DFT results

When La_Nb in Ca2LaNbO6 (space group Pc, #7) is calculated with r2SCAN with HSE06 band edges, the unpaired-spin count for q = +3 is 1, the unpaired-spin count for q = +2 is 0.00, the unpaired-spin count for q = -1 is 1 and the unpaired-spin count for q = -2 is 0.00.
When Tl_i in Tl3BS3 (space group P2_1/m, #11) is calculated with r2SCAN with HSE06 band edges (remark: From another starting structure this defect rearranged the whole cell, so a lower form exists, its energies are upper limits, and its levels may be wrong), the unpaired-spin count for q = +1 is 0.00 and the unpaired-spin count for q = 0 is 1.